Simulation summary

Crystal	System	Theory	Remark	Result
propene adsorbed on hydroxylated α-Al2O3(0001), with 15.3 bridging OH per nm²	associative (non-dissociative) adsorption at 0.73 nm⁻²	ωB97M-V//r2SCAN+rVV10	not checked against measurements	Ead (negative values indicate attraction to the surface) -0.41 eV
bare TiN(100)	(1-ethyl-1,4-cyclohexadiene)(ethylbenzene)ruthenium adsorbed on a full inhibitor layer of bis(dimethylamino)dimethylsilane (bound by SiMe2(NMe2)2 → SiC4H12N* + C2H6N*; 1.1 per nm²), 1.78 nm² cell	transition-state theory on rev-vdW-DF2//r2SCAN+rVV10	not checked against measurements; its electronic state is in doubt; with estimated vibrations	150 °C rate constant for desorption as the intact molecule, as log10(k/s⁻¹) 12.3
OH-terminated amorphous HfO2 (6.7 OH nm⁻²)	reaction [C2H5O]* + Hf(OtBu)4 → OtBu* + [C2H5O]Hf(OtBu)3 (Hf(OtBu)4 = tetrakis(tert-butoxo)hafnium) at a full inhibitor layer of ethanol (bound by EtOH + OH* → C2H5O* + H2O; 5.9 per nm²), 1.19 nm² surface unit cell	optB88-vdW//r2SCAN+rVV10	not checked against measurements; one patch of a glass that a learned potential made; the separated products may be too high	reaction energy from the separated reactants to the separated products 0.53 eV
InGaZnO4 in the amorphous state	In atom (bonded to 6 O at 2.15 to 2.24 Å), pristine structure from quench run 7	r2SCAN with semicore states	such values missed their lab check, which had only other elements; a learned potential made the glass	¹¹⁵In C_Q 87 MHz
monoclinic P21/c Hf0.5Zr0.5O2 with 18.8% cation-site Dy doping and 4.69% of O sites vacant for charge compensation	zero stress, one Hf13Zr13Dy6O61 special quasirandom structure (SQS)	r2SCAN+rVV10	not checked against measurements	Hill-averaged bulk modulus 180 GPa; Hill shear modulus, GH 85 GPa
3C-silicon carbide	molybdenum dopant on a silicon site, neutral defect with 2 unpaired electrons	PBEsol (partly with r2SCAN force constants) + T-matrix and Boltzmann transport	the same calculation in r2SCAN missed its lab check; leaves out scattering by the defect's spin or reorientation; may not be converged in the phonon mesh; from a small supercell, whose images affect the defect strongly	threshold defect concentration (10% decrease in lattice thermal conductivity κ_lat, 300 K) 1.9e+18 per cm³; threshold defect concentration (50% decrease in lattice thermal conductivity κ_lat, 300 K) 5.8e+19 per cm³
In-Ga-O in the amorphous phase (In:Ga at. ratio 3:1)	O atom (bonded to 2 In and 1 Ga; 3.81 Å from the defect) at an O vacancy (charge +2; the missing O was bonded to 2 In and 2 Ga; nearest metals In at 2.2 Å, Ga at 2.4 Å, In at 2.5 Å, Ga at 2.6 Å and Ga at 3.4 Å)	DFT (r2SCAN)	such values missed their lab check; a learned potential made the glass; includes a lasting rearrangement of the glass	C_Q(¹⁷O) 4.48 MHz; asymmetry parameter η of the electric field gradient tensor 0.08
the aqueous equilibrium [Hf(OH)6]²⁻ + C6H8O7 ⇌ [Hf(C6H5O7)(OH)3]²⁻ + 3 H2O	ligand, in any protonation state: citrate	PBE0-D3(BJ)/SMD//B3LYP-D4 with 12 explicit outer waters	not checked against measurements, and ωB97M-V/SMD's mean absolute error on binding constants is 1.8 log units; a structure keeps a stray imaginary mode	logarithm of the equilibrium constant (log_10 K) at 25 °C 21.3